Computed values

Calculations on hexagonal TcMnOs₆ (space group No. 187) with r²SCAN yield a V/N of 13.8 Å^3/atom.